Crystal	Case	Functional	Remark	O 1s BE shift (initial state only) vs. mean O BE of the defect-free film [eV]	Change in the atom's initial-state O 1s binding energy on introducing the defect [eV]
amorphous indium gallium oxide with an atomic In:Ga ratio of 1:5	O atom (bonded to 1 In and 2 Ga; 2.44 Å from the defect) at interstitial H (charge +1; as a hydroxyl; nearest metals Ga at 2.4 Å, Ga at 2.6 Å, Ga at 2.9 Å, Ga at 2.9 Å and In at 3.1 Å)	r2SCAN	not checked against measurements; a learned potential made the glass; includes a lasting rearrangement of the glass; without the cell's charged background, about 0.2 eV higher per unit of positive charge; with the core hole its sign may differ	-0.13	-0.03
amorphous In-Ga-Zn oxide (In:Ga:Zn = 5:1:3)	O atom (bonded to 4 In; 3.06 Å from the defect) at an O vacancy holding one H (charge -1; as H on metal; the missing O was bonded to 2 In and 2 Zn; nearest metals In at 1.7 Å, In at 2.0 Å, Zn at 2.3 Å, Zn at 2.9 Å and Ga at 3.6 Å)	r2SCAN	not checked against measurements; a learned potential made the glass; it may ionize in a larger cell; metals trap two of the electrons, and in HSE06 such forms are almost never as stable as charge +1; without the cell's charged background, about 0.2 eV higher per unit of positive charge; with the core hole its sign may differ	0.23	0.02
amorphous oxide with a metal composition of In:Ga:Zn = 3:2:1	O atom (bonded to 3 In and 1 Zn; to 3 In without the defect; 2.51 Å from the defect) at an O vacancy holding one H (charge -1; as H on metal; the missing O was bonded to 1 In, 1 Ga and 1 Zn; nearest metals Zn at 1.9 Å, Ga at 1.9 Å, In at 2.2 Å, Ga at 3.2 Å and In at 3.7 Å)	r2SCAN	not checked against measurements; a learned potential made the glass; metals trap two of the electrons, and in HSE06 such forms are almost never as stable as charge +1; without the cell's charged background, about 0.2 eV higher per unit of positive charge; with the core hole its sign may differ	-0.31	0.02
amorphous indium gallium oxide with an atomic In:Ga ratio of 1:2	O atom (bonded to 2 In and 1 Ga; 3.74 Å from the defect) at interstitial H (charge -1; as a hydroxyl; nearest metals Ga at 2.3 Å, Ga at 2.5 Å, Ga at 2.5 Å, Ga at 2.6 Å and In at 3.0 Å)	r2SCAN	not checked against measurements; a learned potential made the glass; metals trap two of the electrons, and in HSE06 such forms are almost never as stable as charge +1; includes a lasting rearrangement of the glass; without the cell's charged background, about 0.2 eV higher per unit of positive charge; with the core hole its sign may differ	-0.02	-0.05
amorphous InGaZnO4	O atom (bonded to 2 In and 1 Ga; 3.11 Å from the defect) at an O vacancy with one H 2.3 Å away (charge +1; as H on metal; the missing O was bonded to 1 In, 1 Ga and 2 Zn; the metals nearest to the vacant site are Ga at 2.0 Å, Zn at 2.2 Å, Zn at 2.4 Å, In at 3.0 Å and Ga at 3.1 Å)	r2SCAN	not checked against measurements; a learned potential made the glass; without the cell's charged background, about 0.2 eV higher per unit of positive charge; with the core hole its sign may differ	-0.25	0.01
amorphous oxide with a metal composition of In:Ga:Zn = 1:1:2	O atom (bonded to 1 Ga and 2 Zn; 2.69 Å from the defect) at an O vacancy holding one H (charge -1; as H on metal; the missing O was bonded to 2 Ga and 1 Zn; nearest metals Ga at 1.5 Å, Ga at 1.7 Å, Zn at 2.1 Å, Zn at 3.2 Å and Zn at 3.4 Å)	r2SCAN	not checked against measurements; a learned potential made the glass; metals trap two of the electrons, and in HSE06 such forms are almost never as stable as charge +1; without the cell's charged background, about 0.2 eV higher per unit of positive charge; with the core hole its sign may differ	-0.73	-0.01
amorphous indium gallium oxide with an atomic In:Ga ratio of 3:1	O atom (bonded to 1 In and 2 Ga; to 2 In and 2 Ga without the defect; 3.65 Å from the defect) at an O vacancy holding two H (charge +2; as one H on metal and a hydroxyl; the missing O was bonded to 3 In and 1 Ga; nearest metals Ga at 2.0 Å, In at 2.1 Å, In at 2.2 Å, In at 2.4 Å and In at 3.6 Å)	r2SCAN	not checked against measurements; a learned potential made the glass; without the cell's charged background, about 0.2 eV higher per unit of positive charge; with the core hole its sign may differ	0.13	0.23
amorphous gallium zinc oxide with an atomic Ga:Zn ratio of 5:1	O atom (bonded to 3 Ga; 2.94 Å from the defect) at an O vacancy (charge +2; the missing O was bonded to 3 Ga; nearest metals Ga at 2.1 Å, Ga at 2.6 Å, Ga at 2.7 Å, Ga at 2.9 Å and Ga at 3.8 Å)	r2SCAN	not checked against measurements; a learned potential made the glass; includes a lasting rearrangement of the glass; without the cell's charged background, about 0.2 eV higher per unit of positive charge; with the core hole its sign may differ	1.28	0.05
amorphous gallium zinc oxide with an atomic Ga:Zn ratio of 2:1	O atom (bonded to 2 Ga and 1 Zn; 2.69 Å from the defect) at an O vacancy holding one H (charge +1; as H on metal; the missing O was bonded to 3 Ga; nearest metals Ga at 1.6 Å, Ga at 2.2 Å, Ga at 2.7 Å, Zn at 3.2 Å and Ga at 3.5 Å)	r2SCAN	not checked against measurements; a learned potential made the glass; without the cell's charged background, about 0.2 eV higher per unit of positive charge; with the core hole its sign may differ	0.06	-0.04
amorphous oxide with a metal composition of In:Ga:Zn = 1:3:6	O atom (bonded to 1 In and 3 Zn; 2.58 Å from the defect) at interstitial H (charge -1; as H on metal; nearest metals Zn at 1.7 Å, Zn at 1.8 Å, Zn at 1.9 Å, Zn at 2.4 Å and Ga at 3.1 Å)	r2SCAN	not checked against measurements; a learned potential made the glass; usually not the lowest form at this charge; includes a lasting rearrangement of the glass; without the cell's charged background, about 0.2 eV higher per unit of positive charge; with the core hole its sign may differ	-0.54	-0.21
amorphous In-Ga-Zn oxide (In:Ga:Zn = 2:3:1)	O atom (neighbours Ga at 1.84 Å (which has 4 O), Ga at 1.95 Å (4 O), In at 2.12 Å (6 O); 2.35 Å from the defect) at interstitial H (charge -1; as H on metal; nearest metals Zn at 1.6 Å, Ga at 1.7 Å, Ga at 3.2 Å, Ga at 3.5 Å and Zn at 3.6 Å)	r2SCAN	not checked against measurements; a learned potential made the glass; usually not the lowest form at this charge; without the cell's charged background, about 0.2 eV higher per unit of positive charge; with the core hole its sign may differ	-0.52	-0.77
amorphous indium zinc oxide with an atomic In:Zn ratio of 1:5	O atom (bonded to 1 In and 3 Zn; 3.36 Å from the defect) at an O vacancy holding two H (charge +2; as one H on metal and a hydroxyl; the missing O was bonded to 2 In and 2 Zn; nearest metals Zn at 1.9 Å, Zn at 1.9 Å, In at 2.6 Å, In at 2.9 Å and Zn at 3.3 Å)	r2SCAN	not checked against measurements; a learned potential made the glass; without the cell's charged background, about 0.2 eV higher per unit of positive charge; with the core hole its sign may differ	0.23	0.25
amorphous oxide with a metal composition of In:Ga:Zn = 2:1:3	O atom (bonded to 1 Ga and 3 Zn; 3.26 Å from the defect) at interstitial H (charge +1; as a hydroxyl; nearest metals In at 2.7 Å, In at 2.8 Å, Zn at 2.8 Å, Zn at 2.8 Å and Ga at 3.1 Å)	r2SCAN	not checked against measurements; a learned potential made the glass; includes a lasting rearrangement of the glass; without the cell's charged background, about 0.2 eV higher per unit of positive charge; with the core hole its sign may differ	0.28	0.07
amorphous In-Ga-Zn oxide (In:Ga:Zn = 1:1:4)	O atom (bonded to 4 Zn; 3.11 Å from the defect) at interstitial H (charge -1; as H on metal; nearest metals Zn at 1.6 Å, Zn at 1.8 Å, Zn at 2.7 Å, Zn at 3.0 Å and Ga at 3.1 Å)	r2SCAN	not checked against measurements; a learned potential made the glass; usually not the lowest form at this charge; without the cell's charged background, about 0.2 eV higher per unit of positive charge; with the core hole its sign may differ	0.27	0.05
amorphous oxide with a metal composition of In:Ga:Zn = 2:1:1	O atom (bonded to 3 In and 1 Zn; 3.82 Å from the defect) at an O vacancy (charge 0; the missing O was bonded to 1 In and 2 Ga; nearest metals Ga at 1.1 Å, Ga at 1.7 Å, In at 2.6 Å, In at 3.0 Å and Zn at 3.3 Å)	r2SCAN	not checked against measurements; a learned potential made the glass; with the core hole its sign may differ	0.00	0.01
amorphous indium gallium oxide with an atomic In:Ga ratio of 2:1	O atom (bonded to 3 In; 3.48 Å from the defect) at an O vacancy holding one H (charge -1; as H on metal; the missing O was bonded to 2 In and 1 Ga; nearest metals Ga at 1.9 Å, In at 2.2 Å, In at 2.3 Å, In at 3.0 Å and In at 3.6 Å)	r2SCAN	not checked against measurements; a learned potential made the glass; it may ionize in a larger cell; metals trap two of the electrons, and in HSE06 such forms are almost never as stable as charge +1; includes a lasting rearrangement of the glass; without the cell's charged background, about 0.2 eV higher per unit of positive charge; with the core hole its sign may differ	-0.31	0.03
amorphous oxide with a metal composition of In:Ga:Zn = 3:1:2	O atom (bonded to 1 In and 2 Ga; 2.88 Å from the defect) at an O vacancy holding one H (charge -1; as H on metal; the missing O was bonded to 1 In, 1 Ga and 2 Zn; nearest metals Ga at 2.0 Å, Zn at 2.1 Å, Zn at 2.1 Å, In at 2.5 Å and Ga at 3.3 Å)	r2SCAN	not checked against measurements; a learned potential made the glass; it may ionize in a larger cell; metals trap two of the electrons, and in HSE06 such forms are almost never as stable as charge +1; without the cell's charged background, about 0.2 eV higher per unit of positive charge; with the core hole its sign may differ	0.21	-0.06
amorphous In-Zn oxide (In:Zn = 2:1)	O atom (bonded to 3 In and 1 Zn; 2.92 Å from the defect) at interstitial H (charge +1; as a hydroxyl; nearest metals Zn at 2.4 Å, In at 2.5 Å, In at 2.6 Å, In at 2.7 Å and Zn at 2.8 Å)	r2SCAN	not checked against measurements; a learned potential made the glass; without the cell's charged background, about 0.2 eV higher per unit of positive charge; with the core hole its sign may differ	0.10	0.10
amorphous oxide with a metal composition of In:Ga:Zn = 4:1:1	O atom (bonded to 4 In; 3.92 Å from the defect) (the higher in shift of 2 such) at two interstitial H from a split H2 (charge 0; as one H on metal and a hydroxyl; the metals nearest to either H are In at 1.8 Å, In at 2.6 Å, In at 2.6 Å, In at 2.6 Å and In at 2.7 Å)	r2SCAN	not checked against measurements; a learned potential made the glass; with the core hole its sign may differ	0.23	-0.02
amorphous indium zinc oxide with an atomic In:Zn ratio of 5:1	O atom (bonded to 3 In and 1 Zn; 2.30 Å from the defect) at an O vacancy (charge +2; the missing O was bonded to 3 In and 1 Zn; nearest metals Zn at 2.1 Å, In at 2.4 Å, In at 2.5 Å, In at 2.6 Å and In at 3.1 Å)	r2SCAN	not checked against measurements; a learned potential made the glass; without the cell's charged background, about 0.2 eV higher per unit of positive charge; with the core hole its sign may differ	0.31	0.55
amorphous oxide with a metal composition of In:Ga:Zn = 5:1:6	O atom (bonded to 2 In and 2 Zn; 3.86 Å from the defect) at an O vacancy with one H 2.4 Å away (charge -1; as H on metal; the missing O was bonded to 1 In and 2 Zn; the metals nearest to the vacant site are Zn at 1.5 Å, Zn at 1.6 Å, In at 2.4 Å, Zn at 2.8 Å and Zn at 2.9 Å)	r2SCAN	not checked against measurements; a learned potential made the glass; it may ionize in a larger cell; metals trap two of the electrons, and in HSE06 such forms are almost never as stable as charge +1; without the cell's charged background, about 0.2 eV higher per unit of positive charge; with the core hole its sign may differ	-0.21	0.06
amorphous In-Zn oxide (In:Zn = 1:2)	O atom (neighbours Zn at 1.91 Å (which has 4 O), Zn at 1.93 Å (4 O), In at 2.15 Å (5 O); 3.14 Å from the defect) at an O vacancy (charge +2; the missing O was bonded to 1 In and 3 Zn; nearest metals Zn at 2.5 Å, In at 2.8 Å, Zn at 2.9 Å, Zn at 3.0 Å and Zn at 3.1 Å)	r2SCAN	not checked against measurements; a learned potential made the glass; without the cell's charged background, about 0.2 eV higher per unit of positive charge; with the core hole its sign may differ	-0.25	-0.36
amorphous indium zinc oxide with an atomic In:Zn ratio of 1:3	O atom (of a hydroxyl; neighbours Zn at 2.01 Å (which has 4 O), Zn at 2.01 Å (5 O), Zn at 2.04 Å (4 O); H at 0.971 Å; 0.97 Å from the defect) at interstitial H (charge +1; as a hydroxyl; nearest metals Zn at 2.2 Å, Zn at 2.3 Å, Zn at 2.5 Å, Zn at 2.7 Å and Zn at 2.7 Å)	r2SCAN	not checked against measurements; a learned potential made the glass; without the cell's charged background, about 0.2 eV higher per unit of positive charge; with the core hole its sign may differ	0.90	1.27
amorphous In-Ga-Zn oxide (In:Ga:Zn = 3:1:1)	O atom (bonded to 3 In; 3.46 Å from the defect) at an O vacancy (charge +2; the missing O was bonded to 3 In and 1 Zn; nearest metals In at 2.5 Å, In at 2.6 Å, Zn at 2.7 Å, In at 2.9 Å and In at 3.4 Å)	r2SCAN	not checked against measurements; a learned potential made the glass; without the cell's charged background, about 0.2 eV higher per unit of positive charge; with the core hole its sign may differ	-0.51	0.07
amorphous gallium zinc oxide with an atomic Ga:Zn ratio of 1:5	O atom (bonded to 4 Zn; 3.83 Å from the defect) at interstitial H (charge -1; as H on metal; nearest metals Zn at 1.6 Å, Zn at 1.7 Å, Zn at 3.1 Å, Zn at 3.5 Å and Ga at 3.5 Å)	r2SCAN	not checked against measurements; a learned potential made the glass; usually not the lowest form at this charge; includes a lasting rearrangement of the glass; without the cell's charged background, about 0.2 eV higher per unit of positive charge; with the core hole its sign may differ	0.00	0.05
amorphous gallium zinc oxide with an atomic Ga:Zn ratio of 1:2	O atom (bonded to 1 Ga and 3 Zn; 3.34 Å from the defect) at interstitial H (charge -1; as a hydroxyl; nearest metals Zn at 2.2 Å, Zn at 2.4 Å, Zn at 2.4 Å, Zn at 2.5 Å and Zn at 2.6 Å)	r2SCAN	not checked against measurements; a learned potential made the glass; metals trap two of the electrons, and in HSE06 such forms are almost never as stable as charge +1; includes a lasting rearrangement of the glass; without the cell's charged background, about 0.2 eV higher per unit of positive charge; with the core hole its sign may differ	0.23	-0.21
amorphous In-Ga-Zn oxide (In:Ga:Zn = 2:1:2)	O atom (bonded to 2 In and 1 Zn; 3.94 Å from the defect) at interstitial H (charge -1; as H on metal; nearest metals Zn at 1.7 Å, Ga at 2.0 Å, Zn at 2.0 Å, Ga at 3.1 Å and Zn at 3.2 Å)	r2SCAN	not checked against measurements; a learned potential made the glass; usually not the lowest form at this charge; without the cell's charged background, about 0.2 eV higher per unit of positive charge; with the core hole its sign may differ	-0.28	-0.26
amorphous In-Zn oxide (In:Zn = 1:1)	O atom (bonded to 1 In and 2 Zn; 3.30 Å from the defect) at an O vacancy (charge +2; the missing O was bonded to 1 In and 3 Zn; nearest metals In at 1.9 Å, Zn at 2.2 Å, Zn at 2.6 Å, Zn at 3.0 Å and Zn at 3.3 Å)	r2SCAN	not checked against measurements; a learned potential made the glass; includes a lasting rearrangement of the glass; without the cell's charged background, about 0.2 eV higher per unit of positive charge; with the core hole its sign may differ	0.06	0.42
amorphous In-Ga-Zn oxide (In:Ga:Zn = 1:4:1)	O atom (bonded to 1 In, 1 Ga and 1 Zn; 2.66 Å from the defect) at interstitial H (charge -1; as H on metal; nearest metals In at 1.8 Å, Ga at 2.2 Å, Ga at 2.5 Å, Ga at 2.7 Å and In at 2.8 Å)	r2SCAN	not checked against measurements; a learned potential made the glass; usually not the lowest form at this charge; includes a lasting rearrangement of the glass; without the cell's charged background, about 0.2 eV higher per unit of positive charge; with the core hole its sign may differ	0.31	0.15
amorphous indium gallium oxide with an atomic In:Ga ratio of 1:1	O atom (bonded to 3 In and 1 Ga; 3.54 Å from the defect) at an O vacancy holding one H (charge -1; as H on metal; the missing O was bonded to 3 In and 1 Ga; nearest metals Ga at 1.5 Å, In at 2.4 Å, In at 2.4 Å, In at 2.5 Å and Ga at 3.6 Å)	r2SCAN	not checked against measurements; a learned potential made the glass; it may ionize in a larger cell; metals trap two of the electrons, and in HSE06 such forms are almost never as stable as charge +1; without the cell's charged background, about 0.2 eV higher per unit of positive charge; with the core hole its sign may differ	0.14	-0.50
Ga₂O₃ (amorphous)	O atom (bonded to 3 Ga; 2.88 Å from the defect) at an O vacancy holding two H (charge +2; as one H on metal and a hydroxyl; the missing O was bonded to 3 Ga; nearest metals Ga at 1.7 Å, Ga at 2.1 Å, Ga at 2.9 Å, Ga at 3.3 Å and Ga at 3.4 Å)	r2SCAN	not checked against measurements; a learned potential made the glass; without the cell's charged background, about 0.2 eV higher per unit of positive charge; with the core hole its sign may differ	0.45	0.09